A sheet of Ga2SeS (two layers, parallel, S over Ga) was studied in rSCAN (remark: doubtful), where its electron affinity (EA) equals 3.71 eV.

Within r2SCAN+rVV10, a sheet of CdCl2 (two layers, parallel, Cl over a deeper Cl) is found to have an electron affinity (EA) of 3.99 eV.

Within HSE06@PBE, a sheet of MoTe2 (two monolayers stacked with a 180° twist, tellurium above molybdenum) (remark: doubtful: the step to a band edge, which was taken from another method's bands, may not hold here) is found to have an electron affinity (EA) of 3.56 eV.

A sheet of AsSbSe2Te (parallel bilayer, Se-on-As stacking) was studied in PBE+D3(BJ) (remark: doubtful), where its electron affinity (EA) equals 4.79 eV.